{"formula": "TlHgInTe4", "sg": "I-4, no. 82", "xc": "hybrid DFT (HSE06)", "calculated bandgap [eV]": 0.73}
{"formula": "Fe3B2", "sg": "P4/mbm, no. 127", "xc": "DFT (r2SCAN)", "B0 [GPa]": 235}
{"formula": "kappa-phase Zr9Mo4O3", "case": "(10-10) facet", "xc": "DFT (r2SCAN)", "r²SCAN adsorption energy of H [eV]": -1.30}
{"formula": "InSiAsO6", "sg": "P312", "case": "(2-1-12) surface", "xc": "DFT (r2SCAN)", "surface formation energy [J m-2]": 1.41}
{"formula": "Ba4Al6O12(O2)", "sg": "I-42m, no. 121", "xc": "DFT (r2SCAN)", "density [g/cm3]": 3.69, "E_hull (compound itself excluded from the hull) [meV per atom]": 37, "cohesive energy per atom [eV/atom]": 6.03}
{"formula": "SrGeAs2", "sg": "I-42d, no. 122", "case": "no spin", "xc": "hybrid DFT (HSE06)", "atomic volume [Å^3/atom]": 26.9}
{"formula": "YScO3", "sg": "R-3, no. 148", "xc": "DFT (r2SCAN)", "shear elastic modulus [GPa]": 73, "E-modulus [GPa]": 191}
{"formula": "Mg2ZrTe4", "sg": "Cmmm, no. 65", "xc": "r2SCAN+rVV10", "B0 [GPa]": 39}
{"formula": "TlBiS2", "sg": "R-3m, no. 166", "xc": "DFT (r2SCAN)", "shear elastic modulus [GPa]": 24, "E-modulus [GPa]": 61}
{"formula": "Bi2O3", "sg": "P-43n, no. 218", "xc": "hybrid DFT (HSE06)", "calculated smallest valence-to-conduction band separation at the same k-point [eV]": 1.75, "measured": "Bi2O3 (β, tetragonal, P-421c): band gap 2.58 eV"}
{"formula": "Si2C2H", "sg": "P-3m1, no. 164", "xc": "r2SCAN+rVV10", "atomic volume [Å^3/atom]": 10.2}
{"formula": "La3BiO7", "sg": "Cmcm, no. 63", "case": "Cl at an interstitial site (Cl_i)", "xc": "the study of a defect (r2SCAN, against HSE06's band edges)", "formation energy of the defect with the Fermi level at mid-gap, under growth conditions that favour it [eV]": 3.84, "E_f(Cl_i) at EF = E_VBM + Eg/2 with μ_Cl at its elemental value [eV]": 1.97}
{"formula": "LuWO4", "sg": "P2/c, no. 13", "xc": "r2SCAN+U", "calculated smallest valence-to-conduction band separation at the same k-point [eV]": 1.60}
{"formula": "KNaGa2Ti4O12", "sg": "P21/m", "xc": "r2SCAN+rVV10", "formation energy per atom [eV/atom]": -2.86}
{"formula": "GaVCl3", "sg": "R3c", "xc": "hybrid DFT (HSE06)", "calculated smallest valence-to-conduction band separation at the same k-point [eV]": 3.69}
{"formula": "Hf3Mo6C8", "sg": "P-31m", "xc": "DFT (r2SCAN)", "net magnetic moment μ [μB/atom]": 0.00}
{"formula": "Zn2TaN3", "sg": "Cmc21, no. 36", "case": "neutral Ta monovacancy (V_Ta), Ta-rich", "xc": "DFT (r2SCAN)", "formation enthalpy [eV]": 8.13}
{"formula": "Sc3Pd4Sn", "sg": "Im-3m, no. 229", "xc": "DFT (r2SCAN)", "density [g/cm3]": 7.94, "E_hull (compound itself excluded from the hull) [meV per atom]": 98, "cohesive energy per atom [eV/atom]": 4.78, "electronic density of states at the Fermi level N(EF) [per eV per atom]": 0.58}
{"formula": "AlTe", "sg": "C2/m, no. 12", "case": "Sb-for-Te substitution (Sb_Te)", "xc": "r2SCAN+rVV10, against HSE06's band edges", "acceptor ionization energy ΔEA from the valence band edge [eV]": 0.67, "depth of the deepest CTL from the closest band edge [eV]": 0.67, "acceptor PL peak energy [eV]": 1.34, "classical capture barrier [eV]": 3.05}
{"formula": "Cs3K3Ba4Ta2O12", "sg": "F222, no. 22", "xc": "r2SCAN+rVV10", "B0 [GPa]": 70}
{"formula": "GeSi4C5", "sg": "I-4, no. 82", "xc": "r2SCAN+rVV10", "shear elastic modulus [GPa]": 194, "E-modulus [GPa]": 451}
{"formula": "normal spinel Mg2TiO4", "case": "neutral O monovacancy (V_O), O-rich", "xc": "DFT (r2SCAN)", "formation enthalpy [eV]": 6.92}
{"formula": "Zr2Si3", "sg": "Pmmn, no. 59", "xc": "DFT-PBEsol", "B0 [GPa]": 141}
{"formula": "B3ON2F", "sg": "Pnnm", "xc": "r2SCAN+rVV10", "density [g/cm3]": 2.40, "cohesive energy per atom [eV/atom]": 6.57}
{"formula": "LuAg6ScSb4S12", "sg": "R3, no. 146", "case": "(0001) facet", "xc": "r2SCAN+rVV10", "surface formation energy [J m-2]": 0.46}
{"formula": "CaMg2AsP", "sg": "P2/c, no. 13", "case": "start: r²SCAN", "xc": "G₀W₀@r2SCAN", "lowest direct r2SCAN+G0W0 bandgap [eV]": 2.54, "r2SCAN-based G0W0 direct–fundamental gap difference [eV]": 0.00}
{"formula": "PtGe2O6", "sg": "Pbcn, no. 60", "xc": "DFT (r2SCAN)", "atomic volume [Å^3/atom]": 9.7}
{"formula": "Y2VO4(PO4)", "sg": "I-4m2", "xc": "DFT (r2SCAN)", "density [g/cm3]": 4.23, "E_hull (compound itself excluded from the hull) [meV per atom]": 6, "cohesive energy per atom [eV/atom]": 6.54}
{"formula": "TlMg5Cd3Se9", "sg": "P1", "xc": "HSEsol", "atomic volume [Å^3/atom]": 27.3}
{"formula": "Hf3GeSi2O12", "sg": "I41/a", "xc": "DFT (r2SCAN)", "formation energy per atom [eV/atom]": -3.19}
{"formula": "YNi4Sn", "sg": "Cmmm", "case": "(201) surface, no spin", "xc": "DFT (r2SCAN)", "E_vac − EF [eV]": 4.13}
{"formula": "NiAl2O4", "sg": "Fd-3m", "xc": "DFT (r2SCAN)", "maximum local magnetic moment [Bohr magnetons]": 1.61, "saturation magnetisation μ_0M_s [T]": 0.00, "energy advantage of parallel spin alignment over the best alternative arrangement [meV per magnetic atom]": -9}